Crystal & Space group & Functional & net magnetization [μB/atom] \\
\hline
Mn$_{3}$Co$_{4}$Al & I4/mmm & r2SCAN & 1.50 \\